First-principles data

Within DFT (PBE), a 2D sheet of WSSe (+1.5% biaxial strain in its plane) (remark: doubtful) is found to have an E$_{vac}$ − E$_{VBM}$ of 5.73 eV.
A sheet of W2S3Se (+3% biaxial strain in its plane) was studied in DFT (PBE) (remark: doubtful), where its E$_{vac}$ − E$_{VBM}$ equals 5.22 eV.
A 2D sheet of arsenic (+3% uniaxial strain in its plane, at right angles to a shortest lattice vector, other dimensions held) was studied in DFT (PBEsol), where its E$_{vac}$ − E$_{VBM}$ equals 4.27 eV.
A 2D sheet of arsenic trisulfide (+1% uniaxial strain in its plane, at right angles to a shortest lattice vector) was studied in DFT (PBEsol), where its E$_{vac}$ − E$_{VBM}$ equals 5.76 eV.
Within DFT (PBEsol), a 2D sheet of antimony trisulfide (+1.5% biaxial strain in its plane) is found to have an E$_{vac}$ − E$_{VBM}$ of 5.43 eV.
A 2D sheet of MoSTe (-1% uniaxial strain along a shortest lattice vector) was studied in DFT (PBEsol) (remark: doubtful), where its E$_{vac}$ − E$_{VBM}$ equals 5.83 eV.
A sheet of MgH2O2 was studied in DFT (PBEsol), where its E$_{vac}$ − E$_{VBM}$ equals 4.47 eV.
A sheet of Sb4S3Te3 was studied in LAK (remark: doubtful), where its E$_{vac}$ − E$_{VBM}$ equals 6.02 eV.
Within PBE+D3(BJ), a 2D sheet of LiO$_{4}$Br is found to have an E$_{vac}$ − E$_{VBM}$ of 8.26 eV.
A sheet of HfTiSiGeTe8 was studied in DFT (PBE) (remark: doubtful), where its E$_{vac}$ − E$_{VBM}$ equals 4.66 eV.
A 2D sheet of GeSb$_{2}$SeTe$_{3}$ (+3.6% uniaxial strain in its plane, at right angles to a shortest lattice vector) was studied in DFT (PBE) (remark: doubtful), where its E$_{vac}$ − E$_{VBM}$ equals 5.82 eV.
Within DFT-LDA, a 2D sheet of Sb$_{2}$AsPSe$_{8}$ is found to have an E$_{vac}$ − E$_{VBM}$ of 5.52 eV.
Within DFT (PBE), a 2D sheet of PtPdS$_{4}$ (-3% biaxial strain in its plane) is found to have an E$_{vac}$ − E$_{VBM}$ of 6.17 eV.
Within DFT-LDA, a 2D sheet of Ge$_{2}$SeS is found to have an E$_{vac}$ − E$_{VBM}$ of 4.50 eV.
Within r2SCAN meta-GGA, a 2D sheet of ZrSnS$_{4}$ is found to have an E$_{vac}$ − E$_{VBM}$ of 6.93 eV.
A 2D sheet of bismuth sulfide (on the lattice of Bi2Se3) was studied in WC, where its E$_{vac}$ − E$_{VBM}$ equals 6.48 eV.